Computed values

Within r2SCAN+rVV10, SrLa2SbN in #123 is found to have a reflectance at 450 nm of 30 %, a reflectance at 550 nm of 12 %, a reflectance at 633 nm of 24 % and a reflectance at 650 nm of 29 %. Within DFT-r2SCAN, ScNi4Ag in F-43m is found to have a reflectance at 450 nm of 52 %, a reflectance at 550 nm of 61 %, a reflectance at 633 nm of 67 % and a reflectance at 650 nm of 67 %.